First-principles data

- a single Au adatom at a B step (with a triangular microfacet) of Re(0001): transition-state theory on RPBE with r2SCAN+rVV10's prefactor (remark: the same calculation in r2SCAN+rVV10 missed its lab check on barriers; only a scale, as the barrier is under 3 kT) jump rate per path over the step edge to the lower terrace at 400 °C 5.5e+10 s⁻¹